Relaxed structures from a DFT study of chd adsorbed on Ru(0001) precovered with 7.9 CO per nm²

They can include metastable forms and reference structures, such as a clean host or a free molecule. Learned potentials proposed many of the starting structures, and made any amorphous part.

A slab (C14H8O8Ru64), relaxed in rev-vdW-DF2 with the first 32 atoms held:
94
Lattice="10.8425 0 0 -5.4212 9.3898 0 0 0 25" pbc="T T F"
Ru 0 1.565 6
Ru 2.711 1.565 6
Ru 5.421 1.565 6
Ru 8.132 1.565 6
Ru -1.355 3.912 6
Ru 1.355 3.912 6
Ru 4.066 3.912 6
Ru 6.777 3.912 6
Ru -2.711 6.26 6
Ru 0 6.26 6
Ru 2.711 6.26 6
Ru 5.421 6.26 6
Ru -4.066 8.607 6
Ru -1.355 8.607 6
Ru 1.355 8.607 6
Ru 4.066 8.607 6
Ru 1.355 0.783 8.138
Ru 4.066 0.783 8.138
Ru 6.777 0.783 8.138
Ru 9.487 0.783 8.138
Ru 0 3.13 8.138
Ru 2.711 3.13 8.138
Ru 5.421 3.13 8.138
Ru 8.132 3.13 8.138
Ru -1.355 5.477 8.138
Ru 1.355 5.477 8.138
Ru 4.066 5.477 8.138
Ru 6.777 5.477 8.138
Ru -2.711 7.825 8.138
Ru 0 7.825 8.138
Ru 2.711 7.825 8.138
Ru 5.421 7.825 8.138
Ru 8.129 1.559 10.227
Ru 4.058 3.916 10.24
Ru 6.775 3.912 10.244
Ru 2.705 6.249 10.236
Ru 0.003 6.263 10.228
Ru 1.356 8.608 10.249
Ru 4.068 8.608 10.236
Ru 0.001 1.561 10.26
Ru 2.695 1.571 10.279
Ru 5.423 1.56 10.264
Ru -1.349 3.913 10.252
Ru 1.366 3.92 10.296
Ru -2.711 6.258 10.263
Ru 5.432 6.268 10.255
Ru -4.061 8.601 10.267
Ru -1.353 8.595 10.268
Ru 4.029 0.776 12.349
Ru 9.483 0.786 12.336
Ru 6.774 5.459 12.317
Ru 1.32 0.803 12.368
Ru 6.757 0.768 12.418
Ru 0.006 3.117 12.36
Ru 2.708 3.144 12.366
Ru 5.386 3.114 12.399
Ru 8.14 3.145 12.415
Ru -1.395 5.472 12.428
Ru 1.355 5.491 12.397
Ru 4.073 5.466 12.39
Ru -2.757 7.797 12.379
Ru -0.011 7.844 12.449
Ru 2.719 7.803 12.376
Ru 5.455 7.827 12.362
C 8.129 1.615 13.831
C 1.378 3.956 13.778
C -0.32 6.447 13.929
C -2.341 4.43 13.967
C 0.36 9.207 13.966
H 3.472 0.836 14.295
C 5.475 2.881 14.284
C 4.099 5.307 14.277
C 2.812 7.818 14.27
C -3.343 7.594 14.514
C 6.051 7.889 14.467
C -5.127 9.282 14.487
C 1.291 0.913 14.565
H 10.113 0.183 14.738
H -3.153 6.555 14.794
H 0.896 1.874 14.886
O 8.288 1.517 15.008
O 1.365 3.92 14.973
H 5.368 7.217 14.989
C 2.67 0.59 15.077
O -2.473 4.481 15.139
O -0.187 6.363 15.1
O 0.318 9.286 15.142
O 5.532 2.744 15.428
O 4.104 5.238 15.431
O 2.873 7.863 15.422
C -2.605 8.526 15.466
H -1.559 8.241 15.6
H 2.95 1.283 15.89
H -3.084 8.396 16.46

A slab (C14H8O8Ru64), relaxed in rev-vdW-DF2 with the first 32 atoms held:
94
Lattice="10.8425 0 0 -5.4212 9.3898 0 0 0 25" pbc="T T F"
Ru 0 1.565 6
Ru 2.711 1.565 6
Ru 5.421 1.565 6
Ru 8.132 1.565 6
Ru -1.355 3.912 6
Ru 1.355 3.912 6
Ru 4.066 3.912 6
Ru 6.777 3.912 6
Ru -2.711 6.26 6
Ru 0 6.26 6
Ru 2.711 6.26 6
Ru 5.421 6.26 6
Ru -4.066 8.607 6
Ru -1.355 8.607 6
Ru 1.355 8.607 6
Ru 4.066 8.607 6
Ru 1.355 0.783 8.138
Ru 4.066 0.783 8.138
Ru 6.777 0.783 8.138
Ru 9.487 0.783 8.138
Ru 0 3.13 8.138
Ru 2.711 3.13 8.138
Ru 5.421 3.13 8.138
Ru 8.132 3.13 8.138
Ru -1.355 5.477 8.138
Ru 1.355 5.477 8.138
Ru 4.066 5.477 8.138
Ru 6.777 5.477 8.138
Ru -2.711 7.825 8.138
Ru 0 7.825 8.138
Ru 2.711 7.825 8.138
Ru 5.421 7.825 8.138
Ru 4.069 3.915 10.24
Ru -4.057 8.59 10.208
Ru -1.35 8.6 10.245
Ru 1.367 8.618 10.221
Ru 4.074 8.606 10.248
Ru 0.008 1.562 10.26
Ru 2.713 1.563 10.255
Ru 5.44 1.569 10.267
Ru 8.125 1.558 10.272
Ru -1.338 3.908 10.25
Ru 1.353 3.881 10.262
Ru 6.771 3.901 10.278
Ru 5.433 6.248 10.265
Ru -2.709 6.254 10.281
Ru -0.001 6.254 10.254
Ru 2.721 6.26 10.253
Ru 2.688 3.11 12.343
Ru 8.13 3.114 12.336
Ru -1.343 5.466 12.344
Ru 4.067 5.451 12.333
Ru 1.36 0.792 12.406
Ru 4.086 0.789 12.374
Ru 6.774 0.781 12.35
Ru 9.481 0.804 12.412
Ru 0.018 3.124 12.359
Ru 5.388 3.112 12.413
Ru 1.361 5.432 12.391
Ru 6.81 5.438 12.426
Ru -2.684 7.806 12.418
Ru -0.01 7.803 12.405
Ru 2.738 7.808 12.417
Ru 5.406 7.814 12.4
C 1.373 8.46 13.836
C 1.417 2.235 13.87
C -1.301 7.249 13.907
C 4.037 7.438 13.942
C -4.044 8.546 13.858
H 8.156 2.557 14.101
C 4.021 0.627 14.271
C 9.596 0.839 14.308
C 1.371 5.396 14.291
C 5.228 4.587 14.388
C 7.671 4.751 14.549
H 4.245 5.063 14.546
C 5.286 3.181 14.623
C 6.409 5.401 14.557
H 4.326 2.769 14.931
C 7.774 3.298 14.901
H -2.327 5.349 14.878
O 1.435 2.392 15.046
H 6.314 6.41 14.954
O -4.059 8.573 15.048
O 1.366 8.705 15.001
O -1.271 7.076 15.081
O 4.054 7.297 15.117
O 3.977 0.529 15.419
H 6.535 1.594 15.431
C 6.475 2.69 15.41
O 1.392 5.391 15.445
O 9.659 0.866 15.46
H 8.601 3.176 15.619
H 6.333 3.011 16.462

A slab (C14H8O8Ru64), relaxed in rev-vdW-DF2 with the first 32 atoms held:
94
Lattice="10.8425 0 0 -5.4212 9.3898 0 0 0 25" pbc="T T F"
Ru 0 1.565 6
Ru 2.711 1.565 6
Ru 5.421 1.565 6
Ru 8.132 1.565 6
Ru -1.355 3.912 6
Ru 1.355 3.912 6
Ru 4.066 3.912 6
Ru 6.777 3.912 6
Ru -2.711 6.26 6
Ru 0 6.26 6
Ru 2.711 6.26 6
Ru 5.421 6.26 6
Ru -4.066 8.607 6
Ru -1.355 8.607 6
Ru 1.355 8.607 6
Ru 4.066 8.607 6
Ru 1.355 0.783 8.138
Ru 4.066 0.783 8.138
Ru 6.777 0.783 8.138
Ru 9.487 0.783 8.138
Ru 0 3.13 8.138
Ru 2.711 3.13 8.138
Ru 5.421 3.13 8.138
Ru 8.132 3.13 8.138
Ru -1.355 5.477 8.138
Ru 1.355 5.477 8.138
Ru 4.066 5.477 8.138
Ru 6.777 5.477 8.138
Ru -2.711 7.825 8.138
Ru 0 7.825 8.138
Ru 2.711 7.825 8.138
Ru 5.421 7.825 8.138
Ru 2.701 1.561 10.231
Ru 5.437 1.563 10.247
Ru 1.353 3.893 10.232
Ru -4.063 8.609 10.229
Ru -1.35 8.604 10.244
Ru 1.36 8.609 10.233
Ru 4.077 8.607 10.248
Ru 0.013 1.562 10.282
Ru 8.127 1.55 10.268
Ru -1.353 3.9 10.265
Ru 4.081 3.912 10.258
Ru 6.783 3.91 10.278
Ru -2.72 6.249 10.282
Ru 5.419 6.245 10.266
Ru 0 6.251 10.256
Ru 2.725 6.25 10.253
Ru -1.344 5.494 12.349
Ru 4.071 5.469 12.332
Ru 1.353 0.783 12.436
Ru 4.056 0.781 12.366
Ru 6.789 0.781 12.352
Ru 9.47 0.787 12.352
Ru 0.005 3.131 12.364
Ru 2.695 3.12 12.382
Ru 5.415 3.108 12.35
Ru 8.129 3.108 12.4
Ru 1.342 5.444 12.393
Ru 6.769 5.454 12.426
Ru -2.696 7.805 12.406
Ru -0.011 7.803 12.393
Ru 2.737 7.823 12.435
Ru 5.4 7.803 12.405
C -0.045 1.584 13.789
C 1.404 8.493 13.844
C -1.398 7.155 13.887
C -4.025 8.513 13.854
H -1.913 3.496 13.977
C 4.076 7.591 13.982
C 4.067 0.626 14.255
C 2.519 3.073 14.266
C 1.231 5.566 14.287
C 6.827 2.537 14.4
C 5.576 4.683 14.406
C 5.571 3.242 14.478
H 4.615 5.19 14.602
H 6.783 1.486 14.705
C 6.791 5.393 14.656
C 8.076 3.24 14.8
O -0.178 1.591 14.978
H 4.745 2.759 14.985
H 6.679 6.423 14.994
O -4.015 8.574 15.042
O 1.346 8.668 15.02
O -1.343 7.071 15.068
O 4.086 7.494 15.158
O 4.093 0.539 15.406
H 8.706 2.575 15.409
O 2.437 3.043 15.419
C 7.826 4.599 15.422
O 1.169 5.657 15.435
H -2.079 5.149 15.545
H 7.423 4.439 16.443

A slab (C14H8O8Ru64), relaxed in rev-vdW-DF2 with the first 32 atoms held:
94
Lattice="10.8425 0 0 -5.4212 9.3898 0 0 0 25" pbc="T T F"
Ru 0 1.565 6
Ru 2.711 1.565 6
Ru 5.421 1.565 6
Ru 8.132 1.565 6
Ru -1.355 3.912 6
Ru 1.355 3.912 6
Ru 4.066 3.912 6
Ru 6.777 3.912 6
Ru -2.711 6.26 6
Ru 0 6.26 6
Ru 2.711 6.26 6
Ru 5.421 6.26 6
Ru -4.066 8.607 6
Ru -1.355 8.607 6
Ru 1.355 8.607 6
Ru 4.066 8.607 6
Ru 1.355 0.783 8.138
Ru 4.066 0.783 8.138
Ru 6.777 0.783 8.138
Ru 9.487 0.783 8.138
Ru 0 3.13 8.138
Ru 2.711 3.13 8.138
Ru 5.421 3.13 8.138
Ru 8.132 3.13 8.138
Ru -1.355 5.477 8.138
Ru 1.355 5.477 8.138
Ru 4.066 5.477 8.138
Ru 6.777 5.477 8.138
Ru -2.711 7.825 8.138
Ru 0 7.825 8.138
Ru 2.711 7.825 8.138
Ru 5.421 7.825 8.138
Ru 8.117 1.557 10.216
Ru 1.353 3.9 10.242
Ru 4.069 3.918 10.239
Ru 0.011 6.282 10.232
Ru 2.715 6.256 10.242
Ru -1.337 8.604 10.245
Ru 1.358 8.603 10.226
Ru 4.072 8.596 10.243
Ru 2.7 1.548 10.278
Ru 0.032 1.572 10.261
Ru 5.426 1.565 10.26
Ru -1.339 3.909 10.281
Ru 6.776 3.902 10.267
Ru -2.695 6.264 10.252
Ru 5.411 6.269 10.28
Ru -4.062 8.613 10.271
Ru 4.047 0.772 12.304
Ru 0.024 3.117 12.326
Ru 6.785 5.489 12.319
Ru -0.043 7.818 12.343
Ru 5.404 7.877 12.327
Ru 6.763 0.82 12.425
Ru 9.478 0.827 12.353
Ru 2.691 3.133 12.391
Ru 8.152 3.149 12.37
Ru -1.366 5.456 12.362
Ru 1.288 5.464 12.398
Ru 4.112 5.519 12.449
Ru -2.688 7.79 12.42
Ru 2.723 7.827 12.41
Ru 1.355 0.781 12.468
Ru 5.449 3.162 12.456
C 1.402 8.639 13.808
C -2.157 4.36 13.926
C 5.398 4.702 13.892
C 6.259 2.055 13.998
C 3.541 6.804 13.981
H 4.238 0.696 14.234
C 9.19 1.049 14.217
C 2.745 3.594 14.227
C 0.694 5.597 14.197
C -4.399 8.748 14.356
C -3.404 7.684 14.484
H 5.387 8.458 14.506
C -2.021 8.018 14.573
C 1.386 0.697 14.732
H -3.751 6.698 14.805
H -1.359 7.218 14.908
C 3.781 0.017 15.03
H 0.581 1.37 15.026
O 5.623 4.844 15.047
O 1.215 8.522 14.98
O -2.199 4.402 15.107
O 6.281 2.075 15.176
O 3.615 6.855 15.157
O 0.442 5.673 15.326
O 9.058 1.135 15.363
O 2.784 3.855 15.356
C 2.608 0.768 15.611
H -0.795 9.348 15.731
H 2.888 1.788 15.876
H 2.327 0.276 16.566

A slab (C14H8O8Ru64), relaxed in rev-vdW-DF2 with the first 32 atoms held:
94
Lattice="10.8425 0 0 -5.4212 9.3898 0 0 0 25" pbc="T T F"
Ru 0 1.565 6
Ru 2.711 1.565 6
Ru 5.421 1.565 6
Ru 8.132 1.565 6
Ru -1.355 3.912 6
Ru 1.355 3.912 6
Ru 4.066 3.912 6
Ru 6.777 3.912 6
Ru -2.711 6.26 6
Ru 0 6.26 6
Ru 2.711 6.26 6
Ru 5.421 6.26 6
Ru -4.066 8.607 6
Ru -1.355 8.607 6
Ru 1.355 8.607 6
Ru 4.066 8.607 6
Ru 1.355 0.783 8.138
Ru 4.066 0.783 8.138
Ru 6.777 0.783 8.138
Ru 9.487 0.783 8.138
Ru 0 3.13 8.138
Ru 2.711 3.13 8.138
Ru 5.421 3.13 8.138
Ru 8.132 3.13 8.138
Ru -1.355 5.477 8.138
Ru 1.355 5.477 8.138
Ru 4.066 5.477 8.138
Ru 6.777 5.477 8.138
Ru -2.711 7.825 8.138
Ru 0 7.825 8.138
Ru 2.711 7.825 8.138
Ru 5.421 7.825 8.138
Ru 0.004 1.558 10.223
Ru 2.72 1.566 10.25
Ru 5.419 1.566 10.228
Ru 1.351 3.906 10.239
Ru 4.081 3.894 10.246
Ru 0.003 6.237 10.238
Ru -4.062 8.598 10.25
Ru 1.368 8.585 10.245
Ru 8.139 1.562 10.25
Ru -1.345 3.907 10.285
Ru 6.777 3.909 10.27
Ru -2.713 6.246 10.259
Ru 2.723 6.262 10.258
Ru 5.435 6.259 10.288
Ru -1.351 8.605 10.262
Ru 4.077 8.587 10.292
Ru 5.431 3.134 12.337
Ru 8.117 3.132 12.347
Ru 4.056 5.463 12.304
Ru -2.738 7.802 12.317
Ru 9.451 0.74 12.397
Ru 1.354 0.779 12.408
Ru 4.036 0.772 12.424
Ru 6.789 0.768 12.418
Ru -0.015 3.122 12.428
Ru 2.689 3.15 12.393
Ru 6.731 5.413 12.445
Ru -1.362 5.46 12.356
Ru 1.347 5.497 12.407
Ru -0.05 7.791 12.394
Ru 2.712 7.824 12.355
Ru 5.418 7.783 12.435
C 5.473 1.493 13.832
C -1.32 3.921 13.795
C 8.069 0.176 13.918
C -0.004 1.423 13.851
C 2.733 0.605 13.968
H 3.872 5.145 14.178
C -0.458 7.913 14.243
C 2.455 3.246 14.274
C 1.315 5.791 14.275
C -4.104 7.266 14.41
C 6.068 4.895 14.595
C 7.089 5.876 14.557
H -3.29 7.971 14.598
C 5.402 7.713 14.657
H 6.367 3.896 14.919
H -2.746 5.638 14.89
O -0.053 1.482 15.038
O 5.446 1.74 14.998
O -1.466 3.935 14.982
C 4.672 5.323 14.978
H 5.294 8.752 14.966
O 2.707 0.519 15.145
O 2.668 9.377 15.087
O 2.332 3.262 15.421
O 1.32 5.921 15.425
C 4.547 6.76 15.444
O -0.69 7.968 15.375
H 3.499 7.081 15.466
H 4.29 4.621 15.737
H 4.9 6.819 16.495
